Simulation summary

NbSnS4 [P2/m]
functional: rVV10
remark: doubtful: the cell and its end members may not have kept one structure
enthalpy of mixing ΔH_mix from the P-3m1 end members SnS2 and NbS2: 45.14 meV atom⁻¹

trigonal SnNb3S8 [No. 164]
functional: GGA-PBEsol
remark: doubtful: it includes the strain energy of another functional's geometry
enthalpy of mixing ΔH_mix from the P-3m1 end members SnS2 and NbS2: 87.30 meV atom⁻¹

trigonal Sn3NbS8 [No. 164]
functional: HSE06+D3(BJ)
remark: doubtful: the cell and its end members may not have kept one structure
enthalpy of mixing ΔH_mix from the P-3m1 end members SnS2 and NbS2: 88.95 meV atom⁻¹